Calculated properties

compound	system	functional	Q$_{Bader}$ of O (ground state) [e]	Bader charge of O with the core hole (hole charge included) [e]	gain in QTAIM electron population of the adsorbate due to the core hole (exaggerates the charge transfer)
bare Co(0001)	O atom (bonded to H and C) of intact adsorbed HCOOH, coverage 1.19 per nm²	r²SCAN on r²SCAN+rVV10 geometries	-1.23	-0.80	0.72